Simulation summary

According to ωB97M-V/SMD//B3LYP-D4, the second transition state in the aqueous cleavage of the Si-N bond of Si(NHSiH3)2(OH)-NHSiH3 (a cluster model of silicon nitride) by NH3 (3 further explicit waters, etchant at 1 mol/L, associative path; at this point: Si-N breaks) has a Si-N Wiberg bond order (bond to the leaving group) of 0.22, an intrinsic atomic orbital partial charge on the central silicon atom of 1.74 e and an IAO atomic charge on the departing N atom of -0.95 e.
According to LAK + Landauer transport, N at the (10-11)[1-210] symmetric tilt grain boundary in hcp Ru (interstitial, 7.6 solute atoms per nm²) (remark: the same calculation in r2SCAN missed its lab check on pure metals' clean boundaries) has an impurity-induced excess boundary resistance (resistance × area) of 0.529 fΩ m², a specific resistance of 0.816 fΩ m², an electron reflection coefficient R (mean) of 57.1 % and a Landauer–Büttiker conductance per unit area of 0.6991 ×10¹⁵ S/m².
According to r2SCAN+rVV10//rev-vdW-DF2, the elementary step HCOOH* + Cl* → HCOO* + HCl* on Mo(321) (remark: not checked against measurements) has a surface reaction energy ΔE, each adsorbate in its own cell of 1.51 eV.
At the RPBE//rev-vdW-DF2 level, the reaction 10/3 NbSi2(s) + NbCp(CO)4(g) → 2 SiO2(s) + 13/3 NbC(s) + 14/3 SiC(s) + 5/2 H2(g) (remark: this method missed its lab check, putting depositions too far uphill) shows a ZPE-uncorrected reaction energy (electronic energies only) of -9.49 eV, a Gibbs free energy of reaction at 200 °C and 1 bar partial pressure of each gas of -9.80 eV, a Gibbs free energy of reaction at 300 °C and 1 bar partial pressure of each gas of -9.73 eV and a Gibbs free energy of reaction at 400 °C and 1 bar partial pressure of each gas of -9.67 eV.
According to transition-state theory on rev-vdW-DF2//r2SCAN+rVV10, the reaction O-H* + Hf(NO3)4 → O-Hf(NO3)3* + HNO3 on β-Si3N4(0001) with 6.0 OH and 6.0 NH per nm² (1.50 nm² cell, gas at 10 Pa) (remark: this method missed its lab check on sticking probabilities; includes a surface proton's move; the slab has a lower form) has a log10(r_net / s⁻¹) per site at 150 °C, competing reactions neglected of 0.6, a log10(r_net / s⁻¹) per site at 250 °C, competing reactions neglected of 1.0, a log10(r_net / s⁻¹) per site at 350 °C, competing reactions neglected of 0.3 and a log10(r_net / s⁻¹) per site at 450 °C, competing reactions neglected of -0.2.
At the r2SCAN+rVV10 level, the etch step (*Si)SiF3 + HCl(g) → *SiH + SiClF3(g) (HCl breaking the last Si-Si back bond; once the site has reacted with 2 F2) on Si(111) surface with each topmost Si atom bonded to one F atom (1.15 nm² cell) (remark: an adsorbed atom starts beneath the surface; may include the relief of strain in an etched pit; other bonds change too; the product probably lies well above its usual form) shows a Si–H distance of the newly created bond at the product geometry of 1.51 Å.
At the rev-vdW-DF2 level, CH3CNHCH on Rh(111) shows a minimum bond length from adsorbed-species carbon to surface rhodium of 1.93 Å, a carbon–hydrogen bond length in the adsorbate of 1.10 Å, a length of the longest C-N bond within the adsorbed species of 1.42 Å, a nitrogen–hydrogen bond length in the adsorbate of 1.03 Å and a d_C–C of the adsorbed species of 1.49 Å.
At the r2SCAN-D4//ωB97X-D3(BJ) level, the gas-phase dissociative ionization e⁻ + Si(OH)(OMe)2 → Si(OH)(OMe) + OCH3⁺ (rearranged) + 2 e⁻ (remark: not checked against measurements) shows a thermodynamic energy threshold E_thr at 0 K of 10.34 eV.
According to r2SCAN+rVV10, EtCOOH adsorbed on bare monoclinic WO3(001) (coverage 0.92 per nm², intact) has an Ead (negative values indicate attraction to the surface) of -1.52 eV.
According to HSE, a zinc vacancy defect complexed with hydrogen in an interstitial position in IGZO (InGaZnO4) in No. 10 (with its cations ordered, net spin 1 μB at charge +2 and 0 μB at charge +1) has a (+2/+1) thermodynamic transition level above the valence band edge of 0.30 eV and a (+2/+1) thermodynamic transition level below the conduction band edge of 2.72 eV.
According to rev-vdW-DF2, the reaction TaNBr4* + H* → TaNBr3* + HBr* on N-terminated ε-TaN(10-11) (remark: this method puts whole depositions too far uphill) has a surface reaction energy ΔE, each adsorbate in its own cell of 1.38 eV.
At the r2SCAN-D4//ωB97X-D3(BJ) level, the electron-induced dipolar dissociation of gaseous POBr into O⁻ and PBr⁺ (remark: not checked against measurements) shows a thermodynamic energy threshold E_thr at 0 K of 13.97 eV.
According to r2SCAN-D4//ωB97X-D3(BJ), the vapor-phase reaction of Co(acac)2 with AlH3 to form CoH(acac) and AlH2(acac) (acac: acetylacetonate) (remark: not checked against measurements; one step's saddle wasn't found in DFT) has a transition-state enthalpy at 298 K (relative to the separated reactants, quartet path, step 2 of 2) of -126.7 kJ/mol.
At the r²SCAN level, Ag solute at the Σ5(210)[001] STGB in fcc Cu (substituting for Cu 2.6 Å from the boundary plane, one solute atom per 0.86 nm²) (remark: this method missed its lab check) shows an E_seg relative to a substitutional site in bulk Cu (negative if bound) of -0.06 eV.
According to ωB97M-V//ωB97X-D3(BJ), the gas-phase dissociative electron attachment e⁻ + ZrCp(OH) → Zr(OH) + Cp⁻ (remark: not checked against measurements) has a thermodynamic energy threshold E_thr at 0 K of 2.69 eV.
According to HSE, C on Si's site near the interface of SiO2 on the polar faces of 4H-SiC (0.8 Å into the 4H-SiC from interface 1, the Si face, (0001), of 4H-SiC against SiO2, at a site bonded to 3 C + 1 O) (remark: one site in one model; its depth differs with its charge; this method missed its lab check) has an isotropic C-13 hyperfine coupling of the atom with the most spin at charge state +1 of 207.7 MHz.
At the r2SCAN+rVV10 level, S-doped wurtzite Zn0.67Mg0.33O (4.17% anion substitution) (stress-free, one quasi-random Zn32Mg16O46S2 cell, single domain) (remark: this method missed its lab check) shows a 33 component of the piezoelectric strain tensor d of 15.5 pm/V, a 31 component of the piezoelectric strain tensor d of -7.1 pm/V, a 15 component of the piezoelectric strain tensor d of -11.1 pm/V and a thin-film piezoelectric coefficient d33,f along c, substrate-clamped of 7.65 pm/V.
According to HSE06 on r2SCAN geometries, an In atom (bonded to 5 O at 2.02 to 2.35 Å) in amorphous InGaO_x (In/Ga = 3/1) (defect-free, quenched sample 1) (remark: such values missed their lab check, which had only other elements; a learned potential made the glass) has an indium-115 quadrupolar coupling C_Q of -213 MHz.
According to r²SCAN, a Zn atom (bonded to 4 O; 3.88 Å from the defect) at interstitial H (charge -1; as H on metal; nearest metals Zn at 1.7 Å, In at 1.8 Å, Zn at 2.5 Å, In at 2.8 Å and Zn at 3.3 Å) in amorphous In-Zn oxide (In:Zn = 1:1) (remark: not checked against measurements; a learned potential made the glass; usually not the lowest form at this charge; without the cell's charged background, about 0.2 eV higher per unit of positive charge; with the core hole its sign may differ) has an initial-state Zn 1s core-level binding energy shift relative to the Zn average in the defect-free film of 0.20 eV and an initial-state chemical shift of the Zn 1s XPS binding energy from the same atom's defect-free value of 0.00 eV.
According to r2SCAN+rVV10, an Al atom (bonded to 2 C and Cl, and to 3 Ir of the surface) of intact adsorbed AlMe2Cl on bare Ir(111) (coverage 0.98 per nm²) (remark: partly dissociated, with a bond stretched by over 18%) has a minimum bond distance r_min(Al–C) of 1.94 Å, a longest Al–C bond length of 2.30 Å, a d_Al-Cl of 2.27 Å, a shortest Al–Ir_surf bond distance of 2.46 Å, a longest Al–Ir bond length to the surface of 2.94 Å and a height above the topmost non-hydrogen atom of the adsorbate-free surface of 2.1 Å.
At the CCSD(T)//ωB97X-D3(BJ) level, the vapor-phase conversion of YCl3 and Al(CH3)3 into Y(CH3)Cl2 and Al(CH3)2Cl by exchange of ligands (remark: not checked against measurements) shows a ΔH_rxn at 298 K of 64.3 kJ mol⁻¹.
According to r2SCAN+rVV10//rev-vdW-DF2, SiF3CH3 adspecies on the Si termination of tetragonal MoSi2(112) (remark: the same calculation in rev-vdW-DF2 missed its lab check on binding energies) has a ΔG_ads (harmonic approximation, 200 °C, 10 Pa) of 0.80 eV, a ΔG_ads (harmonic approximation, 300 °C, 10 Pa) of 1.02 eV and a ΔG_ads (harmonic approximation, 400 °C, 10 Pa) of 1.24 eV.
At the PBEsol ΔSCF on r2SCAN+rVV10 geometries level, a C atom (in C2F3O2; bonded to 2 O and C) of reacted CF3COOH (split into C2F3O2 (on Al) and H (on O)) on clean α-Al2O3(0001) slab (coverage 0.73 per nm²) (remark: its lab check passed, but had no case like this; other products may be lower; less sure, as electrons probably drifted into a level that the hole pulls down) shows a C 1s binding energy (referenced to the vacuum level of the adsorbate-free surface, calibrated to one measured line) of 294.19 eV.
At the transition-state theory with Eckart tunneling on r2SCAN-D4//ωB97X-D3(BJ) level, the homogeneous gas-phase protolytic reaction between SiH2Cl2 and HI producing SiHCl2I and H2 (remark: the same calculation in ωB97M-V missed its lab check on rates) shows a log10 k_HPL at 100 °C (k in cm³/molecule/s) of -32.1, a log10 k_HPL at 200 °C (k in cm³/molecule/s) of -28.0, a log10 k_HPL at 300 °C (k in cm³/molecule/s) of -25.3 and a log10 k_HPL at 400 °C (k in cm³/molecule/s) of -23.4.
According to ωB97M-V/SMD//B3LYP-D4, aqueous-phase Ti–N bond scission by F⁻ in the model cluster TiF3-NH2 for the oxidised surface of titanium nitride (3 further explicit waters, etchant at 1 mol/L, a path on which the metal first binds the new group) (remark: this method missed its lab check; the change with temperature is unreliable; the metal has fewer neighbors than in many solids, so may react far more easily than its film; the metal may hold too few waters; ωB97M-V's barriers on metals are below measured ones) has a Gibbs energy of activation at 80 °C taken as the largest increase from the reactants or any preceding minimum of 40.9 kJ mol⁻¹ and a log10 of the per-bond transition state theory rate in s⁻¹ at 80 °C in 1 M etchant of 6.8.
At the RPBE//rev-vdW-DF2 level, the reaction Al(CH3CH(CH2)CH3)2* → Al(CH3CH(CH2)CH3)* + CH3CH(CH2)CH3* on Al-terminated Al3Ta(110) (remark: this method puts whole depositions too far uphill) shows a surface reaction energy ΔE, each adsorbate in its own cell of -0.09 eV.
At the HSE level, a tantalum-for-zinc substitution in zinc blende ZnSe shows an emission bandwidth at 300 K for electron capture by a center of charge +2 of 0.30 eV.
At the ωB97M-V/SMD//B3LYP-D4 level, the 2nd TS for Si-O cleavage with NH2O⁻(aq) as the etching species and the SiF3-OSi(OH)3 cluster standing in for SiO2 (3 further explicit waters, etchant at 1 mol/L, associative path; at this point: Si-O forms) shows a Si-O Wiberg bond order (bond to the leaving group) of 0.66, an intrinsic atomic orbital partial charge on the central silicon atom of 1.98 e, an IAO atomic charge on the departing O atom of -1.04 e and a WBI(Si–O, forming) of 0.06.
At the r2SCAN+rVV10//rev-vdW-DF2 level, the surface dissociation step CH3CH(CH3)NCHCH3* + * → CH3CH(CH3)NCCH3* + H* on Al/Ni-terminated NiAl(110) (remark: not checked against measurements) shows a surface reaction energy ΔE, each adsorbate in its own cell of -0.35 eV.
According to transition-state theory on optB88-vdW//r2SCAN+rVV10, HfCl4 adsorbed on a full inhibitor layer of aniline (bound by aniline → aniline*; 1.8 per nm²), less one molecule per cell, on clean (111) surface of platinum (1.67 nm² cell) (remark: not checked against measurements; with estimated vibrations) has an Arrhenius activation energy for molecular desorption (250 °C) of 2.30 eV, a log10 of the first-order rate constant for molecular desorption in s⁻¹ at 150 °C of -10.2, a log10 of the first-order rate constant for molecular desorption in s⁻¹ at 250 °C of -4.9 and a log10 of the first-order rate constant for molecular desorption in s⁻¹ at 350 °C of -1.4.
At the scalar-relativistic r2SCAN level, the Al–Ta pair (neutral atoms, isolated) (lowest electronic state found, the interaction energy over the bare nuclei's repulsion) (remark: not checked against measurements; lacks spin-orbit coupling, which matters here) shows a screening function at an interatomic distance of 1.5 Å of 0.00144, a screening function at an interatomic distance of 1.6 Å of 0.000985, a screening function at an interatomic distance of 1.8 Å of 0.000392, a screening function at an interatomic distance of 2 Å of 1.03e-05, a screening function at an interatomic distance of 2.2 Å of -0.000221 and a screening function at an interatomic distance of 2.4 Å of -0.000349.
At the r2SCAN+rVV10 level, orthorhombic Pca2_1 HfO2 with Y and Sc on 6.25% and 6.25% of the cation sites and compensating V_O on 3.12% of the O sites (stress-free, one quasi-random Hf28Y2Sc2O62 cell, single domain, axis 1 the long one and 3 along the polarization as counted from fluorite) (remark: not checked against measurements) shows an elastic constant C11 of 378 GPa, an elastic constant C22 of 386 GPa, an elastic constant C33 of 394 GPa, an elastic constant C23 of 132 GPa, an elastic constant C13 of 122 GPa and an elastic constant C12 of 151 GPa.